| formula | symmetry | case | theory | remark | result |
|---|---|---|---|---|---|
| gas-phase dissociative electron attachment e⁻ + TaCl2(NMe2) → TaCl(NMe2)⁻ + Cl | - | - | r2SCAN-D4//ωB97X-D3(BJ) | not checked against measurements; a ground state's spin is unsure | Eth (thermochemical, 0 K) 4.46 eV |
| wurtzite Al0.75Sc0.25N alloyed with La at 8.33% of the cation sites | - | (0001) film at -2% biaxial strain, one quasi-random Al32Sc12La4N48 cell | DFT-r2SCAN | the same calculation in r2SCAN+rVV10 missed its lab check | ε∞ perpendicular to c 5.25; high-frequency dielectric constant parallel to the c axis 5.39 |
| amorphous In-Ga oxide (In:Ga = 1:1) | - | In atom (bonded to 6 O; 3.73 Å from the defect) at an O vacancy holding two H (charge 0; as two H on metals; the missing O was bonded to 2 In and 1 Ga; nearest metals Ga at 1.9 Å, In at 2.1 Å, In at 2.2 Å, Ga at 3.6 Å and In at 3.7 Å) | HSE06 on r2SCAN geometries | such values missed their lab check, which had only other elements; a learned potential made the glass | quadrupole coupling constant C_Q of ¹¹⁵In -170 MHz |
| amorphous InGaZnO4 | - | In atom (bonded to 5 O; 3.93 Å from the defect) at interstitial H (charge -1; as H on metal; nearest metals Zn at 1.6 Å, Zn at 1.8 Å, In at 2.7 Å, In at 2.7 Å and Zn at 3.2 Å) | LAK on r2SCAN geometries | such values missed their lab check, which had only other elements; a learned potential made the glass; usually not the lowest form at this charge; includes a lasting rearrangement of the glass | quadrupole coupling constant C_Q of ¹¹⁵In -128 MHz |
| Ru | P63/mmc | cleavage through a sheet of P on Ru sites in the (0001) plane, 3.95 P per nm² or 1 per 4 primitive cells of the plane, neutral cell, cut between atomic planes 2.13 Å apart | DFT-r2SCAN | this method missed its lab check | change in relaxed work of separation per P atom (bulk-to-surface segregation energy, negative if embrittling) -1.77 eV; relative change in relaxed W_sep vs. the pure crystal -19.6 % |
| SiCl4 adsorbate on non-crystalline SiO2 with an areal density of 4.1 Si-CH3 groups per nm² | - | coverage 0.69 per nm², intact | RPA+rSE@PBEsol//r2SCAN+rVV10 | not checked against measurements; one small patch, and a learned potential made the glass; at best metastable, as a reacted form is lower in r2SCAN+rVV10 | adsorbate binding energy Eb (more negative = stronger binding) -0.39 eV |
| clean Si0.75Ge0.25(001)-(2×1), coherently strained to the Si lattice constant (−1.0%) | - | reaction SiH4(g) → SiH3* + H* (dissociative adsorption) at the two atoms of one dimer (bare Si and bare Si), 2.36 nm² cell | transition-state theory on rev-vdW-DF2//r2SCAN+rVV10 | r2SCAN+rVV10 missed its lab check on barriers; one random arrangement of the alloy | base-10 logarithm of the per-site rate (s⁻¹, per free site) of barrier crossing from the gas at 1 Torr and 400 °C 2.2; base-10 logarithm of the per-site rate (s⁻¹, per free site) of barrier crossing from the gas at 1 Torr and 600 °C 2.4; base-10 logarithm of the per-site rate (s⁻¹, per free site) of barrier crossing from the gas at 1 Torr and 800 °C 2.6; base-10 logarithm of the per-site rate (s⁻¹, per free site) of barrier crossing from the gas at 1 Torr and 1000 °C 2.7; log₁₀ of the first-order rate constant for reaction from the adsorbed state, in s⁻¹, at 400 °C 8.9; log₁₀ of the first-order rate constant for reaction from the adsorbed state, in s⁻¹, at 600 °C 9.6 |
| H-passivated Ge(110) | - | reaction GeCl2(g) + H* → GeHCl2* (insertion in a surface bond) at a surface Ge atom, 1.36 nm² cell | ωB97M-V//r2SCAN+rVV10 with a CCSD(T) cluster correction | not checked against measurements | adsorption energy before reaction, E(adsorbed) − E(separated) -0.48 eV; energy of the product relative to the separated reactants -1.09 eV |